Computed values

| crystal | symmetry | system | theory | remark | result |
|---|---|---|---|---|---|
| InGaZnO₄ (amorphous, low density, 4.75 g/cm³) | - | Ga atom (bonded to 4 O; 3.87 Å from the defect) at interstitial H (charge -1; as H on metal; nearest metals Ga at 1.7 Å, Zn at 1.7 Å, Zn at 3.4 Å, In at 3.6 Å and Zn at 3.6 Å) | LAK on r2SCAN geometries | such values missed their lab check; a learned potential made the glass; usually not the lowest form at this charge | C_Q (e²qQ/h) of ⁷¹Ga 28.4 MHz |
| La-doped polar orthorhombic Hf₀.₅Zr₀.₅O₂ (Pca2₁) with La on 12.5% of cation sites and charge-compensating vacancies on 3.12% of O sites | - | zero pressure, single Hf₁₄Zr₁₄La₄O₆₂ SQS realization, uniform (no nucleation or domain walls) switching via Pbcm with through-plane O displacement past the cations | LDA | not checked against measurements; includes an atom's hop to another site | energy barrier for polarization reversal 172.9 meV per formula unit; energy of the switched state relative to the initial state, with the dopant sites unchanged 52.6 meV per formula unit; c-axis spontaneous polarization, half the polarization change on switching 74.8 μC/cm² |
| Ti + Re system (two neutral atoms in free space) | - | lowest electronic state found, relative to the separated-atom limit | scalar-relativistic r2SCAN | not checked against measurements | interatomic potential energy U(r) at r = 0.3 Å 9247.4 eV; interatomic potential energy U(r) at r = 0.35 Å 6175.2 eV; interatomic potential energy U(r) at r = 0.4 Å 4218.7 eV; interatomic potential energy U(r) at r = 0.45 Å 2946.4 eV; interatomic potential energy U(r) at r = 0.5 Å 2111.3 eV; interatomic potential energy U(r) at r = 0.6 Å 1153.4 eV |
| the second transition state in the aqueous cleavage of the Ge-F bond of Ge(OH)3-F by H2O2 (keeping its O-O bond) | - | 3 further explicit waters, etchant at 1 mol/L, associative path; at this point: H transfer | B3LYP-D4/C-PCM | - | internuclear distance of the scissile Ge–F bond to the leaving group 1.821 Å; imaginary-mode frequency νi (magnitude) 415 cm^-1 |
| rock salt ZnO with Be on 4.17% of the cation sites | - | stress-free, one quasi-random Zn46Be2O48 cell | GGA-PBEsol | not checked against measurements | unit-cell edge length a 4.260 Å |
| quartz (SiO₂) | #154 | silicon–oxygen divacancy (Vac_Si–Vac_O), charge +1, spin 1/2, about C1 symmetry, nucleus: Si with 4 O at 1.60 to 1.64 Å, 4.33 Å from the atom with the most spin | DD-PBE0 on HSE06 geometries | this charge is never the stable one | integrated spin magnetization in the atom's Voronoi volume 0.000 electrons |
| a-Al₂O₃ slab with 7.2 surface OH per nm² | - | reaction [C8H17S]* + Mo(CO)6 → [C8H17S]Mo(CO)5* + CO at a full inhibitor layer of 1-octanethiol (bound by OctSH + OH* → C8H17S* + H2O; 4.5 per nm²), 1.11 nm² of surface per supercell | HSE06-D3(BJ)//r2SCAN+rVV10 | not checked against measurements; one patch of a glass that a learned potential made; the slab has a lower form | ΔE_rxn (separated reactants → adsorbed products) 2.15 eV |
| dissociation step *Mo(CH₂CHCHCH₂)₂ → *Mo(CH₂CHCHCH₂) + *CH₂CHCHCH₂ on the (110) facet of Mo | - | - | harmonic transition-state theory on r2SCAN+rVV10//rev-vdW-DF2 | the same calculation in rev-vdW-DF2 missed its lab check on barriers; the barrier may be too low, as DFT didn't follow the whole path; the barrier may be far too high, as the path may not begin at the reactant's lowest pose | base-10 logarithm of the forward reaction rate constant in s⁻¹ at 200 °C 0.9; base-10 logarithm of the forward reaction rate constant in s⁻¹ at 300 °C 3.0; base-10 logarithm of the forward reaction rate constant in s⁻¹ at 400 °C 4.5; common logarithm of the rate constant of the back reaction in s⁻¹ per site, at 300 °C and unit coverages 1.6 |